DFT results

HSE predicts that Ba3Sr2Nb4O15 (P3m1, no. 156) (remark: doubtful: the cell and its end members may not have kept one structure) has a formation energy referenced to the P-3m1 phases of Ba5Nb4O15 and Sr5Nb4O15 of 8.984 meV atom⁻¹.